Formula & Symmetry & Functional & Heat of formation [eV per atom] \\
\hline
MoK2OS3 & Pnma & r2SCAN+rVV10 & -1.40 \\
BiPd14Mn & P4/mmm & DFT-r2SCAN & -0.15 \\
Ir4Ni2Co3 & C2/m & DFT-r2SCAN & 0.05 \\
CoLu6Br10 & P-1 & r2SCAN+rVV10 & -1.67 \\
NiSbO4 & Imma & r2SCAN+U & -1.21 \\
Al2Ni8Sb & C2/m & DFT-r2SCAN & -0.27 \\
HgBaK2As2 & Pmc21 & r2SCAN+rVV10 & -0.76 \\
Pu2BiK3O9 & Cm & DFT-r2SCAN & -2.31 \\
Au2PdCa & R-3m & DFT-r2SCAN & -0.63 \\
C34H35N3O2 & P1 & r2SCAN+rVV10 & -0.08 \\
Ga2(TeO3)3·3H2O & R3c & DFT-r2SCAN & -1.27 \\
ScAgKCl5 & C2/c & r2SCAN+rVV10 & -1.98 \\
SnRh6W & P4/mmm & DFT-r2SCAN & -0.33 \\
VNb3B7 & Cmcm & DFT-r2SCAN & -0.76 \\
SnPtHoLi & F-43m & DFT-r2SCAN & -1.01 \\
Rb8At3Br4 & C2/m & r2SCAN+rVV10 & -1.62 \\
MgCu2K2Se4 & C2/m & DFT-r2SCAN & -0.88 \\
GaNbIr2 & P4/mmm & DFT-r2SCAN & -0.61 \\
TaTl2KSe4 & I-42m & r2SCAN+rVV10 & -0.89 \\
Nb7Te6 & P-1 & DFT-r2SCAN & -0.48 \\
BiSnTi4 & C2/m & DFT-r2SCAN & -0.26 \\
Cu6Mg6La & Immm & DFT-r2SCAN & -0.08 \\
Rh7La4P6 & Im-3m & DFT-r2SCAN & -1.08 \\
Al2SrAs2 & P2/m & DFT-r2SCAN & -0.83 \\
Ru2MoV3 & Cmmm & DFT-r2SCAN & -0.31 \\
Mo4W3V4 & I4/mmm & DFT-r2SCAN & -0.10 \\
Na6O(AsO4)Cl & F-43m & DFT-r2SCAN & -1.76 \\
Zn6ZrY5 & Cmmm & DFT-r2SCAN & -0.35 \\
Dy2AuAl6Si4 & R-3m & DFT-r2SCAN & -0.44 \\
C14H14Br2NbO4 & C2/c & r2SCAN+rVV10 & -0.33 \\
GaCu2Pt5Y2 & P4/mbm & DFT-r2SCAN & -0.87 \\
Ru4Zr3Sb & R-3m & DFT-r2SCAN & -0.61 \\